Within HSE06@PBE, an isolated sheet of Ge2PBr (+2% in-plane biaxial strain) is found to have an IP of 5.70 eV.
Within HSE06@PBE, the (11-20) surface of HgZnS2 (R3m) (5.9 Å film) is found to have an IP of 6.51 eV.
An isolated sheet of monoclinic Hf2ZrSe6 (No. 12) (layer number N = 1) was studied in DFT-LDA, where its IP equals 5.83 eV.
monoclinic BaGa2As2 (010) (No. 14) (19.7-Å-thick slab) was studied in BLYP+D3, where its IP equals 2.97 eV.
The (11-20) surface of Mg2SSe (P3m1) (10.3 Å film) was studied in SCAN, where its IP equals 6.54 eV.
rhombohedral GaBN2 (11-20) (No. 160) (8.6-Å-thick slab) was studied in GGA-PBEsol, where its IP equals 5.34 eV.
Within SCAN, monoclinic GaAl3PAs3 (010) (No. 8) (6.0-Å-thick slab) is found to have an IP of 5.61 eV.
An isolated sheet of orthorhombic Cu2WS2Se2 (No. 42) (2-layer-thick film) was studied in PBE+D3(BJ) (remark: doubtful), where its IP equals 5.56 eV.